Calculated properties

At the GGA-PBEsol level, a V_Mg× center in magnesium silicon nitride (MgSiN₂) (No. 156) (supercell of 36 atoms) shows a total spin magnetic moment of the cell of 2 Bohr magnetons and a largest atomic spin magnetic moment of 0.384 Bohr magnetons. At the GGA-PBEsol level, a V_Cl× center (3-fold site) in orthorhombic lead dichloride (supercell of 24 atoms) shows a total spin magnetic moment of the cell of 1 Bohr magnetons and a largest atomic spin magnetic moment of 0.170 Bohr magnetons. At the r²SCAN+rVV10 level, Ge substituting for P in Al3PAs2 (P3m1) (1 in 4) (remark: doubtful) shows a total spin magnetic moment of the cell of 0.445 Bohr magnetons and a largest atomic spin magnetic moment of 0.057 Bohr magnetons. At the GGA-PBE level, Cl substituting for S (site 1 of 7) in W4S7Se (P3m1) (1 in 28) (remark: doubtful) shows a total spin magnetic moment of the cell of 0.245 Bohr magnetons and a largest atomic spin magnetic moment of 0.046 Bohr magnetons.